Simulation summary

When defect chalcopyrite HgGa2Se4 (I-4) is calculated with DFT (PBEsol), the harmonic mean of the directional hole effective masses is 0.210 m₀, the shear modulus (VRH average) is 20.26 GPa, the isotropic Young's modulus in the Voigt–Reuss–Hill (VRH) scheme is 51.30 GPa, the second-order elastic constant C11 is 52.76 GPa and the second-order elastic constant C12 is 23.84 GPa.
When antifluorite rubidium selenide (-2.25% equibiaxial strain in (001)) is calculated with DFT (PBEsol) (remark: doubtful), the harmonic mean of the directional hole effective masses is 2.155 m₀.
We ran PBEsol+D3(BJ) on berndtite (tin disulfide) (P-3m1, No. 164) (+1% equibiaxial strain in (0001)) and found that its harmonic mean of the directional hole effective masses is 0.391 m₀.
We ran DFT (PBEsol) on LiNbO2 (P63/mmc) (at 16 GPa) and found that its harmonic mean of the directional hole effective masses is 0.595 m₀.
We ran SCAN on ZnBeS2 (P-4m2, No. 115) and found that its harmonic mean of the directional hole effective masses is 0.454 m₀, its shear modulus (VRH average) is 49.85 GPa, its isotropic Young's modulus in the Voigt–Reuss–Hill (VRH) scheme is 126.2 GPa, its second-order elastic constant C11 is 164.2 GPa and its second-order elastic constant C12 is 34.06 GPa.
We ran DFT (PBE) on GaYScN3 (P3m1, No. 156) (cell parameters taken from ScInGaN3) and found that its harmonic mean of the directional hole effective masses is 0.619 m₀.
We ran DFT (PBE) on NaCl-type potassium bromide and found that its harmonic mean of the directional hole effective masses is 1.444 m₀.
We ran BLYP on ordered Sc0.5Al0.5N (R3m, No. 160) (+1.6% uniaxial deformation along [1-100], cell otherwise fixed) (remark: doubtful) and found that its harmonic mean of the directional hole effective masses is 2.216 m₀.
We ran DFT (PBE) on rocksalt strontium sulfide (Fm-3m, No. 225) (+2.4% equibiaxial strain in (001)) and found that its harmonic mean of the directional hole effective masses is 0.536 m₀.
When magnesium oxide (Fm-3m, No. 225) (ε_[001] = -0.8%, uniaxial) is calculated with PBE+D3, the harmonic mean of the directional hole effective masses is 0.872 m₀.
We ran DFT (PBE) on ordered Mg0.5Zn0.5Se (P3m1, No. 156) and found that its harmonic mean of the directional hole effective masses is 0.353 m₀.
We ran DFT (PBEsol) on lead metatantalate (P-31m, No. 162) and found that its harmonic mean of the directional hole effective masses is 0.645 m₀, its shear modulus (VRH average) is 45.27 GPa, its isotropic Young's modulus in the Voigt–Reuss–Hill (VRH) scheme is 118.6 GPa, its second-order elastic constant C11 is 241.7 GPa, its second-order elastic constant C12 is 126.3 GPa and its second-order elastic constant C13 is 59.43 GPa.
When PbFCl-type SrFCl is calculated with DFT (PBEsol), the harmonic mean of the directional hole effective masses is 1.430 m₀.
We ran r2SCAN meta-GGA on zincblende Si0.5Ge0.5 (F-43m, No. 216) and found that its harmonic mean of the directional hole effective masses is 0.158 m₀.
When LiF (Fm-3m) (+1.5% uniaxial strain along [001]) is calculated with DFT (PBEsol) (remark: doubtful), the harmonic mean of the directional hole effective masses is 2.234 m₀.
When antifluorite lithium sulfide (Fm-3m, No. 225) (+1.2% equibiaxial strain in (111)) is calculated with AM05, the harmonic mean of the directional hole effective masses is 0.727 m₀, the energy relative to the unstrained structure is 1.256 meV atom⁻¹ and the average in-plane normal stress (+ tensile, − compressive) is 1.061 GPa.
Experiment gives unstrained InP (F-43m) a hole mass of 0.56 m_e (300 K). We ran DFT-LDA on cubic indium phosphide (F-43m, No. 216) ((111) biaxial strain, ε∥ = +2%, ε⊥ = 0) (remark: doubtful: the gap is so narrow that the bands may be inverted) and found that its harmonic mean of the directional hole effective masses is 0.063 m₀.
When cubic cadmium fluoride is calculated with r2SCAN meta-GGA, the harmonic mean of the directional hole effective masses is 2.721 m₀.
When Ca2ZnN2 (I4/mmm) (+0.8% biaxial strain in the (001) plane) is calculated with DFT (PBEsol), the harmonic mean of the directional hole effective masses is 0.765 m₀, the energy relative to the unstrained structure is 0.984 meV atom⁻¹ and the average in-plane normal stress (+ tensile, − compressive) is 1.371 GPa.
In experiments on GaP (F-43m), the hole mass is 0.5 m_e (298 K). We ran GLLB-SC on 2H-gallium phosphide and found that its harmonic mean of the directional hole effective masses is 0.306 m₀.
We ran DFT (PBEsol) on rocksalt cesium fluoride ((001) biaxial strain, ε∥ = -3%, ε⊥ = 0) and found that its harmonic mean of the directional hole effective masses is 1.556 m₀, its energy relative to the unstrained structure is 12.39 meV atom⁻¹ and its average in-plane normal stress (+ tensile, − compressive) is -2.449 GPa.
When SnCdSSe (R3m, No. 160) (cell parameters taken from PbSnSSe) is calculated with DFT (PBEsol), the harmonic mean of the directional hole effective masses is 0.403 m₀.
When rhombohedral sodium azide (ε_[11-20] = +1%, uniaxial) is calculated with PBEsol+D3(BJ), the harmonic mean of the directional hole effective masses is 2.371 m₀.
We ran DFT (PBEsol) on ZrSiC2 (R3m, No. 160) and found that its harmonic mean of the directional hole effective masses is 0.759 m₀.